Computed values

crystal	symmetry	system	theory	remark	result	expt.
orthorhombic InB2AlP4	#38	+1% uniaxial strain along [001]	HSE06@PBE	doubtful: the step to a band edge, which was taken from another method's bands, may not hold here	calculated band gap 0.97 eV	-
tetragonal BaSrTi2O6	#123	-	PBE	-	calculated band gap 1.70 eV	Ba0.5Sr0.5TiO3 (alloy, Pm-3m): optical gap 3.05 eV (film, spin-coated at 5500 rpm on Si(100), annealed 850 C, reflectance Tauc plot)
orthorhombic CuInSTe	#24	+3.6% shear strain between [100] and [010]	PBE	-	nearest-neighbor distance averaged over all atoms 2.469 angstrom; minimum first-shell coordination distance d_min of Te 2.629 angstrom; maximum first-shell bond length around tellurium 2.810 angstrom	-
Suzuki-type Li6MgCl8	#225	-	PBE	-	volume per atom 18.5 Å³ per atom	-
orthorhombic NaLiCo2O4	#25	-2.4% uniaxial strain along [001]	PBEsol	-	maximum first-shell bond length around sodium 2.287 angstrom; average lateral strain 0.461 %	-
In5BN3P3	Cm	-	MACE-MPA-0 (machine-learned potential)	-	volume per atom 18.4 Å³ per atom	-
trigonal Hg3Zn3TeS2Se3	#157	-	Stillinger-Weber (force field)	-	C44 23.60 GPa; Poisson's ratio from the Hill-averaged bulk and shear moduli 0.325; aggregate compressional wave velocity VP 3.886 km/s; transverse sound velocity vt of the polycrystalline aggregate 1.979 km/s; Debye temperature from elastic constants 225.1 K	-
2H-WS2	#194	+3% biaxial strain in the (0001) plane, other dimensions held	GFN1-xTB (tight binding)	-	calculated band gap 1.22 eV	unstrained WS2 (P63/mmc): band gap 1.35 eV (indirect, bulk)
Fe8Co5Ni3	P2/m	-1.6% biaxial strain in the (001) plane	MACE-MPA-0 (machine-learned potential)	doubtful: it relaxed to a cell whose proportions differ from the given one's by over 8%	ΔE vs. the undeformed cell 3.900 meV/atom; mean in-plane normal stress in the tension-positive convention -3.137 GPa	-
trigonal TiSn3S2Se6	#156	at 3 GPa	LDA	-	volume per atom 21.9 Å³ per atom	-
tetragonal EuGaAl3	#119	+1% biaxial strain in the (001) plane	PBEsol	-	magnetization M 1.37 μB/atom	-
NaTl-type LiIn	-	-	WC	-	density of states within about 0.2 eV of the Fermi energy 0.206 states/eV per atom; mean Fermi speed 6.357 10⁵ m/s	-